r²SCAN+rVV10 predicts that HF adsorbed on AlN(0001), with NH2 on three in four of the top Al atoms and NH3 on the rest (coverage 1.00 per nm², intact) (remark: the slab has an unscreened polarization field; at best metastable, as a reacted form is lower in r2SCAN+rVV10) has a shortest hydrogen bond (F-H···N, from the adsorbate's H to the acceptor) of 1.45 Å and a largest change in F-H bond length on adsorption of 0.106 Å.
DFT-r2SCAN predicts that an O atom (bonded to 2 In and 1 Ga at 1.88 to 2.18 Å) in amorphous 3:1:1 indium-gallium-zinc oxide (defect-free quenched configuration #3) (remark: such values missed their lab check; a learned potential made the glass) has a quadrupole coupling C_Q of ¹⁷O of 3.82 MHz and a field-gradient asymmetry η of 0.66.
RPBE//r²SCAN+rVV10 predicts that butanethiol adsorbed on clean Ir(111) surface (1.02 nm² periodic slab model) (remark: not checked against measurements) has a molecular adsorption energy (negative if bound) of -0.32 eV.
CCSD(T)//ωB97X-D3(BJ) predicts that the gas-phase dissociative ionization e⁻ + SnCl2(OMe) → SnCl(OMe)⁺ + Cl + 2 e⁻ (remark: not checked against measurements) has a thermochemical threshold energy at 0 K of 11.20 eV.
HSE06+rVV10 on r²SCAN+rVV10 geometries gives single Mg atom on suspended single-layer 1T-HfSe2 with one V_Se in the top face (remark: the same calculation in r2SCAN+rVV10 missed its lab check; may not be converged) an energy relative to the free atom (at the transition state for passing through) of 1.06 eV and an energy relative to an adatom on the pristine sheet (at the transition state for passing through) of 2.15 eV.
HSE06 on r²SCAN geometries predicts that the 24 Zn atoms in low-density a-InGaZnO4 (ρ = 5.53 g/cm³) (defect-free quenched configuration #8) (remark: such values missed their lab check; a learned potential made the glass) has a mean size of the quadrupole coupling C_Q of ⁶⁷Zn (over all) of 23.9 MHz, a mean size of the quadrupole coupling C_Q of ⁶⁷Zn (over the 20 bonded to 4 O) of 24.0 MHz and a mean size of the quadrupole coupling C_Q of ⁶⁷Zn (over the 3 bonded to 5 O) of 15.5 MHz.
PBEsol (partly with r²SCAN force constants) + T-matrix and Boltzmann transport gives the point defect Pb_Al in corundum (Al2O3) (q = +1, n_def = 1 × 10²⁰ cm⁻³, no scattering by free carriers) (remark: the same calculation in r2SCAN missed its lab check on dopants that give free carriers; the defect's scattering is probably a little low; may not be converged in the phonon mesh) a lattice thermal conductivity at 300 K (perpendicular to c) of 24.0 W/(m K) and a lattice thermal conductivity at 300 K (along c) of 24.5 W/(m K).
optB88-vdW//r²SCAN+rVV10 predicts that the reaction [C2H5O]* + Hf(MeCp)2Me(OMe) → Me* + [C2H5O]Hf(MeCp)2(OMe) (Hf(MeCp)2Me(OMe) = methoxo(methyl)bis(methylcyclopentadienyl)hafnium) at a full inhibitor layer of ethanol (bound by EtOH → C2H5O* + ½ H2; 6.7 per nm²) on clean W(110) surface (1.48 nm² periodic slab model) (remark: not checked against measurements; a higher saddle may lie on the way; an inhibitor lifts off the surface, over an unknown barrier; includes a rearrangement of the surface; the top may be a constrained point on the way into the layer) has a transition-state energy (relative to the separated reactants) of 2.05 eV.
RPBE gives an isolated Cu adatom on Ni(111) under 1.5% biaxial compressive strain (remark: not checked against measurements) a hopping diffusion barrier in the easiest direction of 0.059 eV.
DFT-PBEsol gives rock-salt MgO with 2 Be for Mg in 16 formula units (one quasi-random cell, (111) film clamped to the lattice of VN, space group P1) (remark: not checked against measurements) a lowest zone-center optical phonon (32-atom cell, no LO-TO splitting) of 194 cm-1 and a highest zone-center optical phonon (32-atom cell, no LO-TO splitting) of 798 cm-1.
B2GP-PLYP-D3(BJ)//ωB97X-D3(BJ) gives the gas-phase dissociative electron attachment e⁻ + AlH(OMe) → Al(OMe) + H⁻ (remark: not checked against measurements) a thermochemical threshold energy at 0 K of 0.90 eV.
r²SCAN+rVV10 predicts that initially bare Al(111), after adsorbing 4.8 F per nm² (0.83 nm² cell) (remark: a rebuilt layer, which a real surface needn't reach; this method missed its lab check on level shifts) has a work function of 4.61 eV and a change in work function from the unmodified surface of 0.42 eV.
DFT-HSE06 predicts that Pt on Si's site next to interstitial C in diamond cubic Si in Fd-3m (charge -1, spin 1/2, about Cs symmetry, nucleus: Si with 1 C at 1.87 Å, 3 Si at 2.30 to 2.51 Å and 1 Pt at 2.40 Å, 1.87 Å from the atom with the most spin, mean of 2 alike) (remark: the isotropic part lacks core polarization) has an isotropic ²⁹Si hyperfine coupling a of 28.2 MHz and an axial ²⁹Si hyperfine coupling b (A∥ = a + 2b) of -0.77 MHz.
HSE06 on r²SCAN geometries predicts that an O vacancy (charge +1; the missing O was bonded to 4 Zn; nearest metals Zn at 1.7 Å, Zn at 1.7 Å, Zn at 2.2 Å, Zn at 3.2 Å and Zn at 3.3 Å) in amorphous Ga-Zn mixed oxide with a molar Ga-to-Zn ratio of 1:2 (remark: not checked against measurements; a learned potential made the glass; the structure isn't a minimum in HSE06; this form is never the stable one in HSE06) has a standard deviation of the whole ESR pattern from In, Ga and H hyperfine splittings of 1.9 mT, a standard deviation of the whole ESR pattern from In, Ga and H hyperfine splittings (without the nucleus that adds most) of 0.9 mT and a participation ratio of the spin (as a share of a cell of about 160 atoms) of 0.044.
r²SCAN+rVV10 predicts that a gain peak (mostly the bend of CH bonded to two C and Ru; the higher in wavenumber of 2 such) in the infrared difference spectrum (after less before, reacting groups only, field normal to the surface, 20 cm-1 line width) of the step O-H* + Ru(EtCp)(dmpd) → O-Ru(EtCp)* + Hdmpd (dmpd = 2,4-dimethylpentadienyl) on (101) surface of α-cristobalite SiO2 with 4.9 Q³ silanols/nm² (slab model with a cell area of 1.6 nm²) (remark: not checked against measurements; the product may have lower forms) has an infrared intensity gained (per cell, as that of one line of the same height) of 2.5 km/mol.
DFT-HSE06 gives the point defect Na_i in monoclinic ZrO2 in P21/c (remark: a lower state may be missing; this method missed its lab check on levels) a zero phonon line (hole capture at charge 0) of 5.02 eV, a relaxation energy (hole capture at charge 0) of 0.86 eV, a mean phonon energy (hole capture at charge 0) of 67 meV, a lower bound on the Huang Rhys factor (hole capture at charge 0) of 12.7, a classical barrier to nonradiative capture (hole capture at charge 0) of 5.04 eV and an emission peak if radiative (hole capture at charge 0) of 4.16 eV.